First-principles data

bare monoclinic-phase HfO2 (001) substrate, surface Hf atom (bonded to 5 O, and to Cl of the adsorbate; 0.8 Å below the adsorbate-free surface's top heavy atom; one of 2 alike) beside reacted SiCl4 (split into Cl3Si (on Hf and O) and Cl (on Hf)), surface concentration Γ = 0.95 nm⁻² by r2SCAN ΔSCF on r2SCAN+rVV10 geometries (remark: its lab check passed, but had no case like this; the surface is metastable, as it has a lower form; includes a rearrangement of the slab; its calibration, in a metal, may not carry over; other products may be lower; less sure for a transition metal in a compound) -> Hf 4f7/2 core ionization energy (relative to the vacuum level of the surface with no adsorbate, calibrated using one experimental peak) 21.94 eV